{"compound": "low-cristobalite SiO2(101) with 4.9 single silanol groups per square nanometre", "system": "reaction O-H* + Mn(iPr-amd)2 → O-Mn(iPr-amd)* + HiPr-amd (first ligand exchange; iPr-amd = N,N'-diisopropylacetamidinato), 1.63 nm² cell", "method": "r2SCAN+rVV10", "remark": "not checked against measurements", "E_ads before reaction (negative = bound) [eV]": -1.26}